Simulation summary

α-cristobalite SiO2(101) with 4.9 Si-H per nm², etch step (*O)3SiH + HF(g) + HF(g) → (*O)2SiHF + *OH + HF(g) (HF breaking the Si-O back bond, with a second HF as the proton's relay), 1.63 nm² cell
functional: rev-vdW-DF2//r2SCAN+rVV10
remark: r2SCAN+rVV10 missed its lab check on barriers
activation barrier (from the adsorbed state): 0.81 eV
transition-state energy (relative to the separated reactants): 0.11 eV
reverse barrier (from the adsorbed products): 0.28 eV
overall barrier (largest rise from any state to a later one, desorption included): 0.85 eV

otherwise Cl-covered Si(001)-2×1, reaction Br* + H* → HBr(g) (recombinative desorption) at the two atoms of one dimer (Si-Br and Si-H), 2.36 nm² cell
functional: HSE06-D3(BJ)//r2SCAN+rVV10 with a ωB97M-V cluster correction
remark: r2SCAN+rVV10 missed its lab check on barriers; the saddle may be that of another motion
activation barrier: 2.58 eV
reverse barrier (from the adsorbed products): 0.12 eV
overall barrier (largest rise from any state to a later one, desorption included): 3.17 eV